Simulation summary

Compound	Space group	System	Theory	Lowest optical-branch frequency at the BZ center (negative for an imaginary mode) [cm^-1]
spinel CdCr2S4	Fd-3m	+0.5% biaxial strain in the (001) plane	PBE	90.97
monoclinic Lu$_2$Si$_2$O$_7$ (lutetium pyrosilicate)	C2/m, monoclinic	-	PET-OMAD-S (machine-learned potential)	95.76
α-GeTe	R3m	at 3 GPa	PBEsol	71.22
L12 ThRh$_3$	-	-	r2SCAN	108.2